Compound; Space group; System; Method; Remark; Result; observed
GeSn2N4; I-42d, #122; at 4 GPa; DFT-PBE; -; volume per atom 13 Å³/atom; -
Ti2CN; P4/mmm, #123; -; DFT-PBEsol; without LO-TO splitting; maximum zone-center phonon frequency (no LO-TO splitting) 614 cm-1; -
Ga2Al2PSb3; P-4m2, #115; -; DFT-PBEsol; -; "mass density 4.589 g/cm3; mean nearest-neighbor separation 2.566 Å; length of lattice vector a 4.219 Å; c lattice constant 11.98 Å; average P-site bond length (4 nearest neighbors) 2.454 Å"; -
Ti2WAl9; P4/mmm, #123; -; PET-OMat-S (machine-learned potential); -; volume per atom 16 Å³/atom; -
thortveitite-type zinc pyrovanadate; -; +1% biaxial strain in the (010) plane; AM05+U; -; computed minimum direct band gap 2.625 eV; -
strontium cerium oxide; P3m1, #156; -; SCAN; doubtful; electron band mass 9.03 mₑ; -
B2 caesium iodide; -; -; PET-OMAD-S (machine-learned potential); -; incompressibility 12 GPa; bulk modulus = 12.9 GPa (CsCl structure, 298 K, from single-crystal elastic constants)
AgYSTe; R3m, #160; -; DFT-PBEsol; -; enthalpy of formation -1.1 eV atom⁻¹; -
WMoSe2Te2; P-6m2, #187; +0.75% biaxial strain in the (0001) plane; B3PW91; doubtful: the step to a band edge, which was taken from another method's bands, may not hold here; computed minimum direct band gap 1.061 eV; -
BiSbSe3; -; nanosheet; HSE06@PBE; -; computed minimum direct band gap 1.462 eV; -
TaWSe3Te; P3m1; -; r2SCAN+rVV10; -; DOS within ~0.2 eV of EF 0.489 states/eV per atom; -
Mg2SnSiO6; Cm, #8; -; MACE-MPA-0+D3(BJ) (machine-learned potential); -; lowest zone-center optical phonon frequency (negative if imaginary) -44.66 cm-1; -
MgZn3O4; Pm; +0.75% shear strain between [001] and [100]; LDA+U; -; "E(ε) − E(0) 0.095 meV atom⁻¹; shear stress component 0.305 GPa"; -
Li2GeMoO6; R-3, #148; at 4 GPa; PET-OMAD-S (machine-learned potential); -; volume per atom 9 Å³/atom; -
Ti3InN4; Pm-3m, #221; -; DFT-PBE; doubtful: it includes the strain energy of another functional's geometry; enthalpy of formation -1.2 eV atom⁻¹; -
Cd2SSe; P3m1, #156; -3.6% biaxial strain in the (0001) plane, other dimensions held; PBE0; -; computed Eg 2.2 eV; -